Simulation summary

compound; symmetry; system; theory; remark; result
AuAl2; Fm-3m, #225; unsupported (100) film with a thickness of 0.8 nm, made, 5 atomic planes, both outermost planes Al, [011] transport at 300 K; r²SCAN; not checked against measurements; "Sharvin conductance per width G_Sh/W at a Fermi-level offset of -0.2 eV 8.49 G₀/nm; Sharvin conductance per width G_Sh/W at a Fermi-level offset of -0.1 eV 9.33 G₀/nm; Sharvin conductance per width G_Sh/W at a Fermi-level offset of +0.1 eV 9.32 G₀/nm; Sharvin conductance per width G_Sh/W at a Fermi-level offset of +0.2 eV 8.64 G₀/nm"
IrSi; Pnma, #62; unsupported (001) film with a thickness of 1.88 nm, made, atomic layers: 24, termination: Si on Ir (both faces), unrelaxed first interlayer spacing: 0.89 Å, temperature: 300 K, current direction: [010]; r²SCAN; not checked against measurements; "ballistic Landauer conductance per width 15.2 G₀/nm; area-normalized ballistic conductance 0.624 ×10¹⁵ S/m²; ballistic G/A as a fraction of the bulk value 0.917; electrical conductivity normalized to the bulk value for the same constant relaxation time 0.754"
Ni; Fm-3m; free-standing 1.2 nm thick (111) film, 6 atomic layers, 300 K, current along [1-21]; PBEsol; not checked against measurements; "ballistic Landauer conductance per width 24.2 G₀/nm; area-normalized ballistic conductance 1.56 ×10¹⁵ S/m²; ballistic G/A as a fraction of the bulk value 0.824; electrical conductivity normalized to the bulk value for the same constant relaxation time 0.837; majority-spin ballistic conductance fraction G_maj/(G_maj + G_min) 32 %"
Pd2Al3; P-3m1, #164; unsupported (10-10) film with a thickness of 3 nm, made, 25 atomic planes, both outermost planes Al, [0001] transport at 300 K; r²SCAN; not checked against measurements; "Sharvin conductance per width G_Sh/W at a Fermi-level offset of -0.2 eV 13.9 G₀/nm; Sharvin conductance per width G_Sh/W at a Fermi-level offset of -0.1 eV 12.7 G₀/nm; Sharvin conductance per width G_Sh/W at a Fermi-level offset of +0.1 eV 12.5 G₀/nm; Sharvin conductance per width G_Sh/W at a Fermi-level offset of +0.2 eV 13.1 G₀/nm"
HfN; Fm-3m; free-standing 1.17 nm thick (111) film, 9 atomic layers, both faces Hf-terminated, 300 K, current along [1-21]; r²SCAN; "not checked against measurements; magnetic here, unlike the bulk, perhaps spuriously; functionals differ widely on its moments"; "ballistic Landauer conductance per width 8.43 G₀/nm; area-normalized ballistic conductance 0.558 ×10¹⁵ S/m²; ballistic G/A as a fraction of the bulk value 0.482; electrical conductivity normalized to the bulk value for the same constant relaxation time 0.181; majority-spin ballistic conductance fraction G_maj/(G_maj + G_min) 45 %"
NbAs; I4_1md, #109; unsupported (112) film with a thickness of 1.13 nm, made, [1-10] transport at 300 K, asymmetrically terminated film of 10 atomic planes, Nb-terminated top side decorated with ordered H adatoms at an areal density of 3.2 nm⁻²; RPBE on rescaled r²SCAN geometries; "not checked against measurements; functionals differ widely on its moments; a lower magnetic state may have been missed"; "ballistic Landauer conductance per width 2.14 G₀/nm; area-normalized ballistic conductance 0.145 ×10¹⁵ S/m²; ballistic G/A as a fraction of the bulk value 2.41; electrical conductivity normalized to the bulk value for the same constant relaxation time 0.612; majority-spin ballistic conductance fraction G_maj/(G_maj + G_min) 57 %; ballistic conductance relative to the clean film along the same crystal direction 1.10"
ScAl; Pm-3m, #221; unsupported (110) film with a thickness of 2.39 nm, made, 10-layer slab at 300 K, current in the [1-10] direction; PBEsol on rescaled r²SCAN geometries; not checked against measurements; "Sharvin conductance per width G_Sh/W at a Fermi-level offset of -0.2 eV 11.8 G₀/nm; Sharvin conductance per width G_Sh/W at a Fermi-level offset of -0.1 eV 11.1 G₀/nm; Sharvin conductance per width G_Sh/W at a Fermi-level offset of +0.1 eV 11.6 G₀/nm; Sharvin conductance per width G_Sh/W at a Fermi-level offset of +0.2 eV 12.4 G₀/nm"
Cu2Al3; P-3m1, #164; unsupported (11-20) film with a thickness of 0.2 nm, made, conduction along [1-100] at 300 K, thickness of 1 atomic plane; PBEsol on rescaled r²SCAN geometries; not checked against measurements; "ballistic Landauer conductance per width 2.63 G₀/nm; area-normalized ballistic conductance 0.997 ×10¹⁵ S/m²; ballistic G/A as a fraction of the bulk value 1.69; electrical conductivity normalized to the bulk value for the same constant relaxation time 1.26"
TaN; Fm-3m, #225; unsupported (100) film with a thickness of 0.22 nm, made, conduction along [001] at 300 K, thickness of 1 atomic plane; r²SCAN; "not checked against measurements; magnetic here, unlike the bulk, perhaps spuriously"; "Sharvin conductance per width G_Sh/W at a Fermi-level offset of -0.2 eV 3.88 G₀/nm; Sharvin conductance per width G_Sh/W at a Fermi-level offset of -0.1 eV 4.30 G₀/nm; Sharvin conductance per width G_Sh/W at a Fermi-level offset of +0.1 eV 4.98 G₀/nm; Sharvin conductance per width G_Sh/W at a Fermi-level offset of +0.2 eV 5.29 G₀/nm"
Ir; Fm-3m; free-standing 3.11 nm thick (111) film, 14 atomic layers, with 7.8 N atoms/nm² adsorbed in an ordered layer on the top face, 300 K, current along [10-1]; r²SCAN; "not checked against measurements; the adsorbed layer is unstable against desorbing as molecules"; "ballistic Landauer conductance per width 59.2 G₀/nm; area-normalized ballistic conductance 1.47 ×10¹⁵ S/m²; ballistic G/A as a fraction of the bulk value 0.734; electrical conductivity normalized to the bulk value for the same constant relaxation time 0.539; ballistic conductance relative to the clean film along the same crystal direction 0.839"
CuAl2; I4/mcm, #140; unsupported (110) film with a thickness of 3.11 nm, made, 29-layer slab, Al-terminated on both sides, outermost Al–Al interlayer spacing 1.35 Å before relaxation, ordered O adlayer on the top surface at 4.9 atoms/nm², transport along [001] at 300 K; RPBE on rescaled r²SCAN geometries; not checked against measurements; "ballistic Landauer conductance per width 27.6 G₀/nm; area-normalized ballistic conductance 0.674 ×10¹⁵ S/m²; ballistic G/A as a fraction of the bulk value 0.597; electrical conductivity normalized to the bulk value for the same constant relaxation time 0.426; ballistic conductance relative to the clean film along the same crystal direction 0.762"
TiSi2; Cmcm, #63; unsupported (001) film with a thickness of 1.78 nm, made, 10-layer slab at 300 K, current in the [1-10] direction; RPBE on rescaled r²SCAN geometries; not checked against measurements; "ballistic Landauer conductance per width 3.21 G₀/nm; area-normalized ballistic conductance 0.138 ×10¹⁵ S/m²; ballistic G/A as a fraction of the bulk value 0.581; electrical conductivity normalized to the bulk value for the same constant relaxation time 0.387"
OsSi; Pm-3m, #221; unsupported (110) film with a thickness of 1.46 nm, made, 7-layer slab at 300 K, current in the [001] direction; PBEsol on rescaled r²SCAN geometries; not checked against measurements; "ballistic Landauer conductance per width 11.7 G₀/nm; area-normalized ballistic conductance 0.623 ×10¹⁵ S/m²; ballistic G/A as a fraction of the bulk value 1.40; electrical conductivity normalized to the bulk value for the same constant relaxation time 0.824"
NbSi2; P6_222, #180; unsupported (0001) film with a thickness of 1.32 nm, made, 6-layer slab at 300 K, current in the [11-20] direction; PBEsol + non-self-consistent spin-orbit coupling on rescaled r²SCAN geometries; not checked against measurements; "Sharvin conductance per width G_Sh/W at a Fermi-level offset of -0.2 eV 7.94 G₀/nm; Sharvin conductance per width G_Sh/W at a Fermi-level offset of -0.1 eV 8.30 G₀/nm; Sharvin conductance per width G_Sh/W at a Fermi-level offset of +0.1 eV 7.67 G₀/nm; Sharvin conductance per width G_Sh/W at a Fermi-level offset of +0.2 eV 7.99 G₀/nm"
PtAl; P213; free-standing 3.9 nm thick (100) film, 32 atomic layers, both faces Al/Pt-terminated and cut 0.92 Å above the next Al/Pt layer, 300 K, current along the less conductive in-plane <100> axis; PBEsol + non-self-consistent spin-orbit coupling on rescaled r²SCAN geometries; not checked against measurements; "ballistic Landauer conductance per width 7.67 G₀/nm; area-normalized ballistic conductance 0.153 ×10¹⁵ S/m²; ballistic G/A as a fraction of the bulk value 0.772; electrical conductivity normalized to the bulk value for the same constant relaxation time 0.755"
Co; P6_3/mmc, #194; unsupported (0001) film with a thickness of 2.38 nm, made, 12-layer slab at 300 K, current in the [11-20] direction; RPBE on rescaled PBEsol geometries; not checked against measurements; "Sharvin conductance per width G_Sh/W at a Fermi-level offset of -0.2 eV 32.9 G₀/nm; Sharvin conductance per width G_Sh/W at a Fermi-level offset of -0.1 eV 32.9 G₀/nm; Sharvin conductance per width G_Sh/W at a Fermi-level offset of +0.1 eV 35.0 G₀/nm; Sharvin conductance per width G_Sh/W at a Fermi-level offset of +0.2 eV 37.3 G₀/nm"
Al3Zr; I4/mmm, #139; unsupported (110) film with a thickness of 1.27 nm, made, 9-atomic-layer D023 slab, both terminations Al, 300 K, in-plane current along [1-1-1]; RPBE on rescaled r²SCAN geometries; not checked against measurements; "ballistic Landauer conductance per width 4.85 G₀/nm; area-normalized ballistic conductance 0.292 ×10¹⁵ S/m²; ballistic G/A as a fraction of the bulk value 0.958; electrical conductivity normalized to the bulk value for the same constant relaxation time 0.843"
Pt2Si; I4/mmm, #139; unsupported (101) film with a thickness of 0.66 nm, made, atomic layers: 6, termination: Pt on Si (both faces), unrelaxed first interlayer spacing: 0.82 Å, temperature: 300 K, current direction: [010]; r²SCAN; not checked against measurements; "Sharvin conductance per width G_Sh/W at a Fermi-level offset of -0.2 eV 4.04 G₀/nm; Sharvin conductance per width G_Sh/W at a Fermi-level offset of -0.1 eV 4.09 G₀/nm; Sharvin conductance per width G_Sh/W at a Fermi-level offset of +0.1 eV 4.28 G₀/nm; Sharvin conductance per width G_Sh/W at a Fermi-level offset of +0.2 eV 4.83 G₀/nm"
PdSi; Pnma, #62; unsupported (001) film with a thickness of 1.23 nm, made, atomic layers: 16, termination: Si on Pd (both faces), unrelaxed first interlayer spacing: 0.73 Å, temperature: 300 K, current direction: [100]; PBEsol on rescaled r²SCAN geometries; not checked against measurements; "ballistic Landauer conductance per width 6.26 G₀/nm; area-normalized ballistic conductance 0.398 ×10¹⁵ S/m²; ballistic G/A as a fraction of the bulk value 0.658; electrical conductivity normalized to the bulk value for the same constant relaxation time 0.399"
Nb3Al; Pm-3n, #223; unsupported (110) film with a thickness of 1.01 nm, made, atomic layers: 11, termination: Nb on Al (both faces), unrelaxed first interlayer spacing: 0.92 Å, temperature: 300 K, current direction: [001]; PBEsol + non-self-consistent spin-orbit coupling on rescaled r²SCAN geometries; "not checked against measurements; functionals differ widely on its moments"; "Sharvin conductance per width G_Sh/W at a Fermi-level offset of -0.2 eV 5.99 G₀/nm; Sharvin conductance per width G_Sh/W at a Fermi-level offset of -0.1 eV 6.34 G₀/nm; Sharvin conductance per width G_Sh/W at a Fermi-level offset of +0.1 eV 5.92 G₀/nm; Sharvin conductance per width G_Sh/W at a Fermi-level offset of +0.2 eV 4.24 G₀/nm"
Ta2N; P-3m1; free-standing 0.7 nm thick (01-11) film, 9 atomic layers, both faces Ta-terminated and cut 0.18 Å above the next N layer, 300 K, current along [2-1-10]; PBEsol + non-self-consistent spin-orbit coupling on rescaled r²SCAN geometries; not checked against measurements; "Sharvin conductance per width G_Sh/W at a Fermi-level offset of -0.2 eV 3.82 G₀/nm; Sharvin conductance per width G_Sh/W at a Fermi-level offset of -0.1 eV 4.06 G₀/nm; Sharvin conductance per width G_Sh/W at a Fermi-level offset of +0.1 eV 3.69 G₀/nm; Sharvin conductance per width G_Sh/W at a Fermi-level offset of +0.2 eV 3.46 G₀/nm"
Os2Al3; I4/mmm, #139; unsupported (110) film with a thickness of 0.88 nm, made, 4-layer slab at 300 K, current in the [1-1-1] direction; PBEsol + non-self-consistent spin-orbit coupling on rescaled r²SCAN geometries; not checked against measurements; "Sharvin conductance per width G_Sh/W at a Fermi-level offset of -0.2 eV 4.70 G₀/nm; Sharvin conductance per width G_Sh/W at a Fermi-level offset of -0.1 eV 5.07 G₀/nm; Sharvin conductance per width G_Sh/W at a Fermi-level offset of +0.1 eV 3.47 G₀/nm; Sharvin conductance per width G_Sh/W at a Fermi-level offset of +0.2 eV 2.94 G₀/nm"
CoSi; P2_13, #198; unsupported (100) film with a thickness of 1.75 nm, made, 32 atomic layers, Co/Si termination on both surfaces, each cut 0.87 Å above the next Co/Si layer, ordered N adlayer on the top surface at 5.2 atoms/nm², T = 300 K, transport along the higher-conductance in-plane <100> direction; PBEsol on rescaled r²SCAN geometries; "not checked against measurements; functionals differ widely on its moments"; "Sharvin conductance per width G_Sh/W at a Fermi-level offset of -0.2 eV 4.93 G₀/nm; Sharvin conductance per width G_Sh/W at a Fermi-level offset of -0.1 eV 4.11 G₀/nm; Sharvin conductance per width G_Sh/W at a Fermi-level offset of +0.1 eV 3.95 G₀/nm; Sharvin conductance per width G_Sh/W at a Fermi-level offset of +0.2 eV 3.98 G₀/nm"
Al3Hf; I4/mmm, #139; unsupported (101) film with a thickness of 0.45 nm, made, D0₂₂ structure, 5 atomic layers, Al-terminated on both faces with the cut 0.90 Å above the next Al layer, 300 K, current along [1-1-1]; r²SCAN; not checked against measurements; "Sharvin conductance per width G_Sh/W at a Fermi-level offset of -0.2 eV 2.53 G₀/nm; Sharvin conductance per width G_Sh/W at a Fermi-level offset of -0.1 eV 2.90 G₀/nm; Sharvin conductance per width G_Sh/W at a Fermi-level offset of +0.1 eV 5.02 G₀/nm; Sharvin conductance per width G_Sh/W at a Fermi-level offset of +0.2 eV 5.25 G₀/nm"
Al3Ir; P6_3/mmc, #194; unsupported (0001) film with a thickness of 1.93 nm, made, 15-atomic-layer slab, Al-terminated on both sides, unrelaxed spacing of 1.32 Å to the subsurface Al/Ir layer, T = 300 K, transport along [11-20]; r²SCAN; "not checked against measurements; magnetic here, unlike the bulk, perhaps spuriously"; "Sharvin conductance per width G_Sh/W at a Fermi-level offset of -0.2 eV 8.35 G₀/nm; Sharvin conductance per width G_Sh/W at a Fermi-level offset of -0.1 eV 7.63 G₀/nm; Sharvin conductance per width G_Sh/W at a Fermi-level offset of +0.1 eV 8.02 G₀/nm; Sharvin conductance per width G_Sh/W at a Fermi-level offset of +0.2 eV 8.05 G₀/nm"
Ag; Fm-3m, #225; unsupported (111) film with a thickness of 1.19 nm, made, 5 layers of atoms, upper face decorated with ordered oxygen adatoms (6.9 nm⁻²), J ∥ [1-21], T = 300 K; r²SCAN; "not checked against measurements; magnetic here, unlike the bulk, perhaps spuriously"; "ballistic Landauer conductance per width 10.2 G₀/nm; area-normalized ballistic conductance 0.665 ×10¹⁵ S/m²; ballistic G/A as a fraction of the bulk value 0.766; electrical conductivity normalized to the bulk value for the same constant relaxation time 0.540; majority-spin ballistic conductance fraction G_maj/(G_maj + G_min) 55 %; ballistic conductance relative to the clean film along the same crystal direction 0.764"
TaSi2; P6_222, #180; unsupported (0001) film with a thickness of 2.4 nm, made, 11-layer slab at 300 K, current in the [10-10] direction; r²SCAN; not checked against measurements; "Sharvin conductance per width G_Sh/W at a Fermi-level offset of -0.2 eV 11.5 G₀/nm; Sharvin conductance per width G_Sh/W at a Fermi-level offset of -0.1 eV 12.1 G₀/nm; Sharvin conductance per width G_Sh/W at a Fermi-level offset of +0.1 eV 11.4 G₀/nm; Sharvin conductance per width G_Sh/W at a Fermi-level offset of +0.2 eV 11.7 G₀/nm"
PtAl2; Fm-3m; free-standing 1.67 nm thick (100) film, 11 atomic layers, both faces Al-terminated, 300 K, current along [001]; r²SCAN; not checked against measurements; "ballistic Landauer conductance per width 17.0 G₀/nm; area-normalized ballistic conductance 0.788 ×10¹⁵ S/m²; ballistic G/A as a fraction of the bulk value 0.855; electrical conductivity normalized to the bulk value for the same constant relaxation time 0.784"
W2N; I4_1/amd, #141; unsupported (001) film with a thickness of 0.39 nm, made, thickness 6 atomic layers, W-terminated on both sides and cleaved 0.14 Å above the next N plane, T = 300 K, transport along the more conducting of the in-plane <100> axes; RPBE on rescaled r²SCAN geometries; not checked against measurements; "ballistic Landauer conductance per width 4.37 G₀/nm; area-normalized ballistic conductance 0.855 ×10¹⁵ S/m²; ballistic G/A as a fraction of the bulk value 0.969; electrical conductivity normalized to the bulk value for the same constant relaxation time 1.25"
VSi2; P6222; free-standing 1.05 nm thick (0001) film, 5 atomic layers, 300 K, current along [10-10]; RPBE on rescaled r²SCAN geometries; not checked against measurements; "Sharvin conductance per width G_Sh/W at a Fermi-level offset of -0.2 eV 5.08 G₀/nm; Sharvin conductance per width G_Sh/W at a Fermi-level offset of -0.1 eV 4.54 G₀/nm; Sharvin conductance per width G_Sh/W at a Fermi-level offset of +0.1 eV 4.84 G₀/nm; Sharvin conductance per width G_Sh/W at a Fermi-level offset of +0.2 eV 5.07 G₀/nm"
NbP; I4_1md, #109; unsupported (112) film with a thickness of 1.09 nm, made, [1-10] transport at 300 K, asymmetrically terminated film of 10 atomic planes, Nb-terminated top side decorated with ordered O adatoms at an areal density of 3.4 nm⁻²; RPBE on rescaled r²SCAN geometries; not checked against measurements; "ballistic Landauer conductance per width 2.00 G₀/nm; area-normalized ballistic conductance 0.141 ×10¹⁵ S/m²; ballistic G/A as a fraction of the bulk value 2.05; electrical conductivity normalized to the bulk value for the same constant relaxation time 0.638"
Re; P6_3/mmc, #194; unsupported (10-10) film with a thickness of 1.91 nm, made, conduction along [1-210] at 300 K, 16 layers of atoms, each face ending in Re and cut 0.80 Å above the layer beneath; RPBE on rescaled r²SCAN geometries; not checked against measurements; "ballistic Landauer conductance per width 24.9 G₀/nm; area-normalized ballistic conductance 1.00 ×10¹⁵ S/m²; ballistic G/A as a fraction of the bulk value 0.911; electrical conductivity normalized to the bulk value for the same constant relaxation time 0.734"